{"compound": "Ba2TaSnO6", "space_group": "P4/mmm", "system": "-0.75% uniaxial strain along [110]", "method": "DFT (r2SCAN)", "DOS near EF (about ±0.2 eV) [states/eV per atom]": 0.102, "strain energy per atom [meV per atom]": 0.572, "uniaxial stress σ (positive in tension) [GPa]": -1.677}